[MACE-MPA-0 (machine-learned potential)] CdZn5S5Se in P3m1, (11-20)-plane biaxial strain: -2%: energy difference ΔE with respect to the unstrained lattice = 6.075 meV/atom, average in-plane stress (tensile positive) = -2.223 GPa